DFT results

r2SCAN+rVV10 gives orthorhombic Sr5Sn2P6 in Pbam a Sr RMS displacement per axis at 298 K of 0.100 Å, a Sn RMS displacement per axis at 298 K of 0.088 Å and a P RMS displacement per axis at 298 K of 0.095 Å.
r2SCAN predicts that orthorhombic cobalt sulfarsenide in Pca2_1 has a Co RMS displacement per axis at 298 K of 0.054 Å, an As RMS displacement per axis at 298 K of 0.057 Å and a S RMS displacement per axis at 298 K of 0.059 Å.
r2SCAN gives Heusler LuPd2In a Lu RMS displacement per axis at 298 K of 0.088 Å, a Pd RMS displacement per axis at 298 K of 0.112 Å and an In RMS displacement per axis at 298 K of 0.087 Å.
r2SCAN+U predicts that trigonal BaNiTeO6 in P312 has a Ba RMS displacement per axis at 298 K of 0.090 Å, a Ni RMS displacement per axis at 298 K of 0.066 Å, a Te RMS displacement per axis at 298 K of 0.064 Å and an O RMS displacement per axis at 298 K of 0.088 Å.
r2SCAN+rVV10 gives GdOBr in P4/nmm a Gd RMS displacement per axis at 298 K of 0.082 Å, an O RMS displacement per axis at 298 K of 0.087 Å and a Br RMS displacement per axis at 298 K of 0.110 Å.
r2SCAN predicts that tetragonal PtAlO4 in I4_1md has a Pt RMS displacement per axis at 298 K of 0.043 Å, an Al RMS displacement per axis at 298 K of 0.059 Å and an O RMS displacement per axis at 298 K of 0.064 Å.
r2SCAN gives monoclinic ordered Ge0.3125Si0.6875 in Cm a Ge RMS displacement per axis at 298 K of 0.080 Å and a Si RMS displacement per axis at 298 K of 0.080 Å.
r2SCAN predicts that orthorhombic Sm3SbO7 in Cmcm has a Sm RMS displacement per axis at 298 K of 0.077 Å, a Sb RMS displacement per axis at 298 K of 0.051 Å and an O RMS displacement per axis at 298 K of 0.084 Å.
r2SCAN gives rhombohedral GaNb3(PO4)6 in R3 a Ga RMS displacement per axis at 298 K of 0.074 Å, a Nb RMS displacement per axis at 298 K of 0.065 Å, a P RMS displacement per axis at 298 K of 0.073 Å and an O RMS displacement per axis at 298 K of 0.114 Å.
r2SCAN gives orthorhombic cadmium uranate in Cmmm a Cd RMS displacement per axis at 298 K of 0.083 Å, a U RMS displacement per axis at 298 K of 0.071 Å and an O RMS displacement per axis at 298 K of 0.102 Å.
r2SCAN gives rhombohedral Ca3MoO6 in R-3 a Ca RMS displacement per axis at 298 K of 0.079 Å, a Mo RMS displacement per axis at 298 K of 0.065 Å and an O RMS displacement per axis at 298 K of 0.084 Å.
r2SCAN gives trigonal manganese hexacyanoosmate(II) in P-31m a Mn RMS displacement per axis at 298 K of 0.097 Å, an Os RMS displacement per axis at 298 K of 0.079 Å, a C RMS displacement per axis at 298 K of 0.097 Å and a N RMS displacement per axis at 298 K of 0.118 Å.
r2SCAN predicts that D022 vanadium trialuminide in I4/mmm has a V RMS displacement per axis at 298 K of 0.056 Å and an Al RMS displacement per axis at 298 K of 0.069 Å.
r2SCAN+rVV10 gives orthorhombic MnThTe3 in Cmcm a Mn RMS displacement per axis at 298 K of 0.138 Å, a Th RMS displacement per axis at 298 K of 0.092 Å and a Te RMS displacement per axis at 298 K of 0.096 Å.
r2SCAN predicts that Y4C7 in P21/c has an Y RMS displacement per axis at 298 K of 0.071 Å and a C RMS displacement per axis at 298 K of 0.079 Å.
r2SCAN+rVV10 predicts that orthorhombic ZrSnSeS3 in Pmn2_1 has a Zr RMS displacement per axis at 298 K of 0.133 Å, a Sn RMS displacement per axis at 298 K of 0.130 Å, a Se RMS displacement per axis at 298 K of 0.112 Å and a S RMS displacement per axis at 298 K of 0.112 Å.